{"compound": "orthorhombic LaNiCu", "space_group": "Pmma", "method": "r²SCAN", "incompressibility [GPa]": 80}